First-principles data

r2SCAN predicts that Zr3SnO8 [P-43m] has an averaged Zr self-IFC of 302 N/m, an averaged Sn self-IFC of 440 N/m and an averaged O self-IFC of 223 N/m. r2SCAN predicts that SrCu2Ga [R-3m] has a root-mean-square displacement of Sr along one axis at 0 K of 0.048 angstrom, a root-mean-square displacement of Cu along one axis at 0 K of 0.046 angstrom and a root-mean-square displacement of Ga along one axis at 0 K of 0.048 angstrom. r2SCAN gives tetragonal lithium amide (remark: signs depend on the cell's orientation) an electronic EO coefficient r63^el of 0.21 pm/V, an electronic EO coefficient r41^el of 0.21 pm/V, an electronic EO coefficient r51^el of -0.09 pm/V and an electronic EO coefficient r13^el of -0.09 pm/V. r2SCAN gives Cu2GaAlSe4 [I-4, No. 82] a root mean square atomic displacement (Cu, ∥ c, 298 K) of 0.127 angstrom, a root-mean-square displacement of copper perpendicular to the c axis at 298 K of 0.127 angstrom, a root mean square atomic displacement (Ga, ∥ c, 298 K) of 0.096 angstrom, a root-mean-square displacement of gallium perpendicular to the c axis at 298 K of 0.098 angstrom, a root mean square atomic displacement (Al, ∥ c, 298 K) of 0.094 angstrom and a root-mean-square displacement of aluminum perpendicular to the c axis at 298 K of 0.097 angstrom. PBEsol predicts that Sc3In2Al [P4/mmm, No. 123] has a spin-resolved plasma frequency ω_p (each spin) of 2.4 eV, a single-spin density of states at the Fermi energy of 0.29 per eV per atom, an electron–phonon coupling constant λ for each spin channel of 0.26 and an electron–phonon transport coupling constant λ_tr for carriers of either spin of 0.28. HSE06 + spin-orbit coupling predicts that holes in BiTiNbO6 [P1] has a thermopower at 900 K for a doping level of 1e+18 cm⁻³ of 759 μV/K, a thermopower at 900 K for a doping level of 1e+19 cm⁻³ of 560 μV/K, a thermopower at 900 K for a doping level of 1e+20 cm⁻³ of 362 μV/K and a thermopower at 900 K for a doping level of 1e+21 cm⁻³ of 162 μV/K. r²SCAN + spin-orbit coupling gives zirconium pentatelluride (ZrTe5) [Cm, No. 8] (remark: The undoped crystal's own electrons and holes change the coefficient by 10 μV/K or more up to 10¹⁸ per cm³ at 300 K, up to 10¹⁹ at 600 K and up to 10²⁰ at 900 K, and the second set's often at heavier doping and lower temperature too. Those values hang on the gap, and on giving electrons and holes the same relaxation time. r2SCAN usually makes a gap too narrow. HSE06 gives these bands a gap of 0.29 eV) an undoped Seebeck coefficient at room temperature of 43 μV/K, an undoped Seebeck coefficient at 600 K of 16 μV/K and an undoped Seebeck coefficient at 900 K of 8 μV/K. r²SCAN+rVV10 predicts that GaAlS3 [Cmc21, No. 36] has an average vibrational frequency of the gallium atoms of 189 cm-1, an average vibrational frequency of the aluminum atoms of 273 cm-1 and an average vibrational frequency of the sulfur atoms of 270 cm-1. r2SCAN gives half-Heusler TiFeSb a mean linear expansion coefficient α at 1000 K of 10.8 ppm/K and a mean linear expansion coefficient α at 1300 K of 10.8 ppm/K. r2SCAN predicts that Zn7P10 [Fdd2, No. 43] has a Raman shift Δν̃ of the most intense peak of 428 cm-1, a % of total integrated Raman intensity in the dominant peak of 27, a Raman efficiency of the strongest peak of 3500 ×10⁻⁹ per cm per sr, a combined scattering efficiency of all Raman-active modes of 13000 ×10⁻⁹ per cm per sr and an average high-frequency dielectric constant ε_∞ of 12.03. r²SCAN + spin-orbit coupling predicts that electrons in Na2CrO4 [Cmcm] has a thermopower at 900 K for a doping level of 1e+18 cm⁻³ of -848 μV/K, a thermopower at 900 K for a doping level of 1e+19 cm⁻³ of -649 μV/K, a thermopower at 900 K for a doping level of 1e+20 cm⁻³ of -451 μV/K and a thermopower at 900 K for a doping level of 1e+21 cm⁻³ of -254 μV/K. r2SCAN gives Rb2PaF7 [C2/c, No. 15] a hull distance of 0.0 meV/atom, an E_coh per atom of 5.17 eV per atom, a ρ_calc of 5.35 g cm⁻³ and a ΔH_f (incl. SOC) of -3.777 eV per atom.